crystal	symmetry	method	remark	net magnetic moment [μB per atom]
NaBO2	R-3m	r²SCAN	-	0.00
InSn₂Cl₅	I4/mcm	r2SCAN+rVV10	-	0.00
LaYSbTe	R3m	r2SCAN+rVV10	-	0.00
Ni₅Ge₄O₁₃	C2	r2SCAN+U	the magnetic order is undecided	0.09
Hf₈Tl₃PbC₄	Pmm2	r²SCAN	-	0.00
Ag₃Au₃In	Imm2	r²SCAN	-	0.00
Cs7AgPb8	Pa-3	r2SCAN+rVV10	-	0.00
CsCuTe	P63/mmc	r2SCAN+rVV10	-	0.00
Cu₃BSe₄	I-42m	r²SCAN	-	0.00
Rh₂H₃	R-3c	r²SCAN	-	0.00
neodymium diselenide	P2₁/c	r2SCAN+rVV10	4f moments left out	0.00
palladium(II) selenide	P4₂/m	r²SCAN	-	0.00